{"compound": "Ti2AlN", "space_group": "P63/mmc", "method": "r²SCAN", "reflectance at 450 nm [%]": 53, "reflectance at 550 nm [%]": 48, "reflectance at 633 nm [%]": 43, "reflectance at 650 nm [%]": 43}
{"compound": "GaZn3Hf4", "space_group": "No. 25", "method": "r²SCAN", "real permittivity ε′ at 633 nm": -0.71, "imaginary dielectric function ε_2(633 nm)": 12}
{"compound": "BaGe2As2", "space_group": "No. 105", "method": "r2SCAN+rVV10", "in-plane (ab) hole effective mass [m₀]": 0.30, "m_h* along c [m₀]": 0.31}
{"compound": "SnKRbSeS2", "space_group": "No. 2", "method": "r2SCAN+rVV10", "atomic volume [Å³ per atom]": 31.8}